Simulation summary

(101)-oriented alpha-cristobalite SiO2 with 4.9 Q3 Si-OH surface sites per nm², band of the O-H stretch of OH bonded to Si (one mode per cell) at the reacting site before the step Y-O-H* + HfCl4 → Y-O-HfCl3* + HCl (earlier: YCp3 binds at O-H and loses Cp as CpH, then H2O replaces the grafted group's Cp with OH, releasing CpH (twice)), 1.6 nm² surface cell | r²SCAN+rVV10 (remark: one OH had gained or lost an atom beforehand, which the equation doesn't show; noisy force constants) | Cartesian force constant of the bonded pair projected onto the bond axis 49.3 eV/Å²